According to DFT-PBEsol, YScAg (I4mm) (remark: without LO-TO splitting) has a highest zone-center phonon frequency of 169 cm-1.